1. bare Cu(111), H2O adsorbed on a full inhibitor layer of 1,2,4-triazole (bound by triazole → C2H2N3* + ½ H2; 5.4 per nm²), 1.48 nm² cell, gas at 10 Pa: transition-state theory on rev-vdW-DF2//r²SCAN+rVV10 (remark: r2SCAN+rVV10 missed its lab check on layers' densities and losses; includes a rearrangement of the surface) log10 of the equilibrium fractional coverage of the molecular (non-dissociated) precursor state at 250 °C, ignoring its reactions -11.3
2. Ru(0001) surface covered by a quarter monolayer of oxygen on hcp sites in a (2×2) pattern, tricarbonyl(trimethylenemethane)ruthenium adsorbed on a full inhibitor layer of aniline (bound by aniline → C6H6N* + ½ H2; 4.0 per nm²), 1.76 nm² cell, gas at 10 Pa: transition-state theory on r²SCAN+rVV10 (remark: not checked against measurements; with estimated vibrations) log10 of the equilibrium fractional coverage of the molecular (non-dissociated) precursor state at 250 °C, ignoring its reactions -9.3
3. Si(100)-(2×1), with one OH and one H on each dimer, and every OH on the same side of the row, HfCl4 adsorbed on a full inhibitor layer of (dimethylamino)trimethylsilane (bound by SiMe3(NMe2) + H* → SiC3H9* + C2H7N; 3.4 per nm²), 1.18 nm² cell, gas at 10 Pa: transition-state theory on HSE06-D3(BJ)//r²SCAN+rVV10 (remark: not checked against measurements; with estimated vibrations) log10 of the equilibrium fractional coverage of the molecular (non-dissociated) precursor state at 250 °C, ignoring its reactions -9.5
4. OH-terminated 4H-SiC(0001) (one OH per surface Si atom), tricarbonyl(2,3-dimethylbutadiene)ruthenium adsorbed, 0.98 nm² cell, gas at 10 Pa: transition-state theory on HSE06-D3(BJ)//r²SCAN+rVV10 (remark: not checked against measurements; on the hexagonally stacked one of this polytype's two terraces) log10 of the equilibrium fractional coverage of the molecular (non-dissociated) precursor state at 250 °C, ignoring its reactions -9.0
5. clean tungsten (110) surface, HfI4 adsorbed on a full inhibitor layer of butanethiol (bound by BuSH → C4H9S* + ½ H2; 6.1 per nm²), less one molecule per cell,, 1.48 nm² cell, gas at 10 Pa: transition-state theory on rev-vdW-DF2//r²SCAN+rVV10 (remark: not checked against measurements; the reference layer relaxed to a lower form; with estimated vibrations) log10 of the equilibrium fractional coverage of the molecular (non-dissociated) precursor state at 250 °C, ignoring its reactions -10.1
6. a-Al2O3 (7.2 OH/nm²), (cyclopentadienyl)indium adsorbed on a full inhibitor layer of aniline (bound by aniline + OH* → C6H6N* + H2O; 4.5 per nm²), less one molecule per cell,, 1.11 nm² cell, gas at 10 Pa: transition-state theory on r²SCAN+rVV10 (remark: not checked against measurements; one patch of a glass that a learned potential made; the slab has a lower form; with estimated vibrations) log10 of the equilibrium fractional coverage of the molecular (non-dissociated) precursor state at 250 °C, ignoring its reactions -8.6
7. a-HfO2 (6.7 OH/nm²), MoO2Cl2 adsorbed on a full inhibitor layer of bis(dimethylamino)dimethylsilane (bound by SiMe2(NMe2)2 + H* → SiC4H12N* + C2H7N; 1.7 per nm²), less one molecule per cell,, 1.19 nm² cell, gas at 10 Pa: transition-state theory on optB88-vdW//r²SCAN+rVV10 (remark: not checked against measurements; one patch of a glass that a learned potential made; with estimated vibrations) log10 of the equilibrium fractional coverage of the molecular (non-dissociated) precursor state at 400 °C, ignoring its reactions -2.9
8. amorphous Si3N4 surface with 4.3 NH2 nm⁻² and 4.3 NH nm⁻², Mo(CO)6 adsorbed on a full inhibitor layer of octylphosphonic acid (bound by OctPO3H2 + NH2* → PC8H18O3* + NH3; 4.3 per nm²), 1.16 nm² cell, gas at 10 Pa: transition-state theory on r²SCAN+rVV10 (remark: not checked against measurements; one patch of a glass that a learned potential made; the slab has a lower form; with estimated vibrations) log10 of the equilibrium fractional coverage of the molecular (non-dissociated) precursor state at 250 °C, ignoring its reactions -8.7
9. a-SiO2 (4.1 OH/nm²), bis(hexafluoroacetylacetonato)copper adsorbed, 2.90 nm² cell, gas at 10 Pa: transition-state theory on rev-vdW-DF2//r²SCAN+rVV10 (remark: not checked against measurements; one patch of a glass that a learned potential made; the slab has a lower form) log10 of the equilibrium fractional coverage of the molecular (non-dissociated) precursor state at 250 °C, ignoring its reactions -5.1
10. clean TiN (100) facet, bis(acetylacetonato)dioxomolybdenum adsorbed on a full inhibitor layer of aniline (bound by aniline → C6H6N* + ½ H2; 4.5 per nm²), less one molecule per cell,, 1.78 nm² cell, gas at 10 Pa: transition-state theory on rev-vdW-DF2//r²SCAN+rVV10 (remark: not checked against measurements; it binds more strongly between the inhibitors; its electronic state is in doubt; rates may be too high at low temperature; with estimated vibrations) log10 of the equilibrium fractional coverage of the molecular (non-dissociated) precursor state at 250 °C, ignoring its reactions -8.2
11. clean CoSi2(111) surface with Si-Co-Si trilayer termination, tricarbonyl(trimethylenemethane)ruthenium adsorbed, 1.10 nm² cell, gas at 10 Pa: transition-state theory on optB88-vdW//r²SCAN+rVV10 (remark: not checked against measurements; a lower, reacted state exists; includes a rearrangement of the surface; the adsorbed molecule has a nearly broken bond) log10 of the equilibrium fractional coverage of the molecular (non-dissociated) precursor state at 250 °C, ignoring its reactions 0.0
12. bare Mo(110), diethylzinc adsorbed on a full inhibitor layer of butanethiol (bound by BuSH → C4H9S* + ½ H2; 5.9 per nm²), less one molecule per cell,, 1.54 nm² cell, gas at 10 Pa: transition-state theory on r²SCAN+rVV10 (remark: not checked against measurements; with estimated vibrations) log10 of the equilibrium fractional coverage of the molecular (non-dissociated) precursor state at 250 °C, ignoring its reactions -10.2
13. bare Rh(111), bis(ethylcyclopentadienyl)ruthenium adsorbed on a full inhibitor layer of aniline (bound by aniline → C6H6N* + ½ H2; 3.0 per nm²), less one molecule per cell,, 0.99 nm² cell, gas at 10 Pa: transition-state theory on r²SCAN+rVV10 (remark: not checked against measurements; r2SCAN+rVV10's magnetism here may be an artefact; with estimated vibrations) log10 of the equilibrium fractional coverage of the molecular (non-dissociated) precursor state at 250 °C, ignoring its reactions -3.9
14. hydroxylated m-ZrO2(-111) with 4.5 bridging OH/nm², MoCl5 adsorbed on a full inhibitor layer of ethanol (bound by EtOH + OH* → C2H5O* + H2O; 4.5 per nm²), less one molecule per cell,, 1.33 nm² cell, gas at 10 Pa: transition-state theory on rev-vdW-DF2//r²SCAN+rVV10 (remark: not checked against measurements; with estimated vibrations) log10 of the equilibrium fractional coverage of the molecular (non-dissociated) precursor state at 400 °C, ignoring its reactions -3.5
15. clean cobalt (0001) surface, dicarbonyl(cyclopentadienyl)cobalt adsorbed on a full inhibitor layer of aniline (bound by aniline → C6H6N* + ½ H2; 2.0 per nm²), less one molecule per cell,, 1.47 nm² cell, gas at 10 Pa: transition-state theory on optB88-vdW//r²SCAN+rVV10 (remark: not checked against measurements; with estimated vibrations) log10 of the equilibrium fractional coverage of the molecular (non-dissociated) precursor state at 250 °C, ignoring its reactions 0.0
16. amorphous WO3 with 4.1 OH per nm² (a model of tungsten's native oxide), carrying the product of O-H* + Ru(EtCp)(NC4H4) → O-Ru(EtCp)* + pyrrole, H2 adsorbed, 1.46 nm² cell, gas at 10 Pa: transition-state theory on optB88-vdW//r²SCAN+rVV10 (remark: not checked against measurements; includes a rearrangement of the surface; one patch of a glass that a learned potential made; the reference surface relaxed to a lower form) log10 of the equilibrium fractional coverage of the molecular (non-dissociated) precursor state at 250 °C, ignoring its reactions -7.2